First-principles data

Crystal; Case; Method; Remark; Result
CHOH on the (321) surface of molybdenum precovered with 10.8 fluorine atoms per nm²; 1.11 nm² of surface per periodic cell; rev-vdW-DF2; -; "net Bader charge of the adsorbate -0.53 e; change in work function due to adsorption -0.10 eV; largest harmonic frequency of the adsorbed species 3591 cm⁻¹"
atomic B adsorbed on Ir(211) precovered with 3.7 B per nm²; 1.09 nm² cell; rev-vdW-DF2; -; "net Bader charge of the adsorbate 0.32 e; change in work function due to adsorption -0.02 eV; largest harmonic frequency of the adsorbed species 574 cm⁻¹"
CH2OH on MeCp-covered Ru(0001) (MeCp coverage 1.9 nm⁻²); 1.59 nm² of surface per periodic cell; rev-vdW-DF2; -; "net Bader charge of the adsorbate -0.30 e; change in work function due to adsorption -0.08 eV; largest harmonic frequency of the adsorbed species 3485 cm⁻¹"
dmap adsorbed on Ni/Si-terminated NiSi(111) precovered with 10.4 O per nm²; 1.54 nm² cell, dmap: 1-dimethylamino-2-propoxide; rev-vdW-DF2; "the surface itself rearranges; the layer rearranges into a lower form than its reference; the layer has a lower arrangement that the search missed; may include a further rebuilding of the surface"; "net Bader charge of the adsorbate -0.76 e; change in work function due to adsorption -1.63 eV; largest harmonic frequency of the adsorbed species 3076 cm⁻¹"
atomic Ni adsorbed on Ni-terminated δ-Ni2Si(100) (axes b < a < c) precovered with 15.3 Si per nm²; 1.05 nm² cell; rev-vdW-DF2; -; "net Bader charge of the adsorbate -0.34 e; change in work function due to adsorption -0.01 eV; largest harmonic frequency of the adsorbed species 217 cm⁻¹"
Al(CH3)3 adsorbed on Al/Sc-terminated Al3Sc(111) precovered with 8.6 CH3 per nm²; 1.16 nm² cell; rev-vdW-DF2; -; "net Bader charge of the adsorbate -0.03 e; change in work function due to adsorption 0.30 eV; largest harmonic frequency of the adsorbed species 2996 cm⁻¹"
Zr(NEtMe)4 adsorbed on bare hexagonal La2O3(0001); associative (non-dissociative) adsorption at 0.83 nm⁻²; r²SCAN+rVV10; -; "net Bader charge of the adsorbate -0.09 e; ΔE_vac on adsorption -0.18 eV"
RhO(chd) adsorbed on Rh(100); chd: 1,3-cyclohexadiene; rev-vdW-DF2; -; "net Bader charge of the adsorbate -0.60 e; ΔΦ_ads at an area of 1.16 nm² per adsorbate -0.89 eV; largest harmonic frequency of the adsorbed species 3027 cm⁻¹"
WCl5 on fluorinated wurtzite ZnO(10-10) with 11.9 F/nm²; associative (non-dissociative) adsorption at 0.75 nm⁻²; r²SCAN+rVV10; "partly dissociated, with a bond stretched by over 18%; the surface is metastable, as it has a lower form; at best metastable, as a reacted form is lower in r2SCAN+rVV10; a bond of the surface opens"; "net Bader charge of the adsorbate -0.15 e; ΔE_vac on adsorption -0.33 eV; adsorbate magnetic moment, Hirshfeld spin analysis, magnitude 1.00 μB"
adsorbed AlH(CH3)2 on Al-terminated Al3Ti(110) carrying 8.6 pre-adsorbed Br per nm²; 1.4 nm² of surface per periodic cell; rev-vdW-DF2; "the surface itself rearranges; the layer rearranges into a lower form than its reference; an adsorbed state may be short-lived; the layer has a lower arrangement that the search missed; may include a further rebuilding of the surface"; "net Bader charge of the adsorbate 0.02 e; change in work function due to adsorption -0.26 eV; largest harmonic frequency of the adsorbed species 3033 cm⁻¹"
N2 on the hydroxylated (001) facet of monoclinic-phase HfO2 bearing 7.6 bridging OH nm⁻²; associative (non-dissociative) adsorption at 0.95 nm⁻²; r²SCAN+rVV10; -; "net Bader charge of the adsorbate -0.01 e; ΔE_vac on adsorption -0.12 eV"
Ni(CO)4 adsorbed on NiAl(110) exposing both Al and Ni atoms; -; rev-vdW-DF2; -; "net Bader charge of the adsorbate -0.86 e; ΔΦ_ads at an area of 0.94 nm² per adsorbate 0.26 eV"
SiH2I2 on GaN(0001) with the top Ga atoms 75% OH- and 25% H2O-covered; associative (non-dissociative) adsorption at 0.95 nm⁻²; r²SCAN+rVV10; "the slab has an unscreened polarization field; the surface is metastable, as it has a lower form; at best metastable, as a reacted form is lower in r2SCAN+rVV10; a bond of the surface opens"; "net Bader charge of the adsorbate 0.15 e; ΔE_vac on adsorption 1.40 eV"
Al(N(CH3)2)3Cl adsorbed on Al/Ru-terminated RuAl(110); -; rev-vdW-DF2; -; "net Bader charge of the adsorbate -0.62 e; ΔΦ_ads at an area of 1.77 nm² per adsorbate -0.29 eV; largest harmonic frequency of the adsorbed species 3092 cm⁻¹"
Ti(C6H6)2* on Si-terminated C54-TiSi2(111) precovered by Cl* at 8.8 nm⁻²; 1.82 nm² of surface per periodic cell; rev-vdW-DF2; "the surface itself rearranges; an adsorbed state may be short-lived; the layer has a lower arrangement that the search missed; may include a further rebuilding of the surface"; "net Bader charge of the adsorbate 0.95 e; change in work function due to adsorption -1.60 eV; largest harmonic frequency of the adsorbed species 3131 cm⁻¹"
CF3 adsorbed on H-terminated Si(111), with one H on each top Si atom; associative (non-dissociative) adsorption at 0.87 nm⁻²; r²SCAN+rVV10; "at best metastable, as a reacted form is lower in r2SCAN+rVV10; a bond of the surface opens"; "net Bader charge of the adsorbate -0.76 e; ΔE_vac on adsorption 0.59 eV; adsorbate magnetic moment, Hirshfeld spin analysis, magnitude 0.02 μB"